Simulation summary

Formula & Space group & Method & Reflectance (450 nm) [%] & Reflectance (550 nm) [%] & Reflectance (633 nm) [%] & Reflectance (650 nm) [%] \\
\hline
Ba2Rh2Zn & Immm & r2SCAN & 47 & 45 & 49 & 50 \\
BaSrNiO4 & I4mm & r2SCAN+U & 19 & 20 & 21 & 22 \\
CoPtSi4 & P4/mmm & r2SCAN & 38 & 32 & 36 & 38 \\
AuDyIn & P-62m & r2SCAN & 48 & 59 & 55 & 56 \\
AlCHfTi2 & P4/mmm & r2SCAN & 54 & 50 & 48 & 47 \\
Au4BiIn & F-43m & r2SCAN & 67 & 49 & 44 & 45 \\
BaLaPd2 & P2_1/m & r2SCAN & 41 & 45 & 48 & 48 \\
AsBi2Pd3 & Cmc2_1 & r2SCAN & 60 & 64 & 64 & 65 \\
LaRh4Se8 & R-3m & r2SCAN & 42 & 44 & 42 & 42 \\
AgBPt3 & P-6m2 & r2SCAN & 48 & 59 & 64 & 65 \\
Sc3SiTe2 & C2/m & r2SCAN & 37 & 38 & 41 & 42 \\
CaSr3Zn8 & R3m & r2SCAN & 66 & 66 & 81 & 81 \\